## HfTiV2Si4 (Pm)
r²SCAN results
density of states within about 0.2 eV of the Fermi level: 0.572 states/eV per atom

## SnBeTe$_2$ (R-3m), at a pressure of 3 GPa
r2SCAN+D3(BJ) results
density of states within about 0.2 eV of the Fermi level: 0.242 states/eV per atom
mean Fermi velocity: 7.588 10⁵ m/s